AlN, Va(N)-Va(Al), net spin 0 μB at charge +2 and 1 μB at charge +1 / HISS + one-dimensional multiphonon theory with HSE06 coupling (remark: the spin is unsure; may be a broken-symmetry spin state; from an extrapolated curve; such values missed their lab check badly, and real capture can be far faster) / direct non-radiative multiphonon capture cross-section for holes at 300 K, defect initially in charge state +1: 3.5e-21 cm²
silicon adatom on aluminum (100) / RPBE (remark: the same calculation in r2SCAN+rVV10 missed its lab check on barriers) / adatom migration barrier for hopping in the most favorable direction: 0.875 eV